Computed values

ZrMoGe [Pnma], (101) surface, ending in ZrGe over Zr / DFT (r2SCAN) / change in distance of the outermost Zr atoms from the slab midplane on relaxation -0.20 Å / change in distance of the outermost Ge atoms from the slab midplane on relaxation 0.04 Å
ZrPt₃Al₂ [P6₃/mmc], (101̄4) facet, Pt termination above Al and Pt / DFT (r2SCAN) / change in distance of the outermost Pt atoms from the slab midplane on relaxation -0.32 Å
LaCo₄B [P6/mmm], (112̄2) facet, Co termination above 2 Co / DFT (r2SCAN) / change in distance of the outermost Co atoms from the slab midplane on relaxation -0.20 Å
Sr₃PdIrO₆ [C2/c], (1 1 1) facet, Sr termination above Sr and 2 O / DFT (r2SCAN) / change in distance of the outermost Sr atoms from the slab midplane on relaxation -0.25 Å